DFT results

hybrid DFT (HSE06) predicts that BiRhO3 (Pnma) (remark: with spin-orbit coupling) has a decomposition energy ΔE$_{d}$ (compound minus competing phases) of 42 meV atom⁻¹.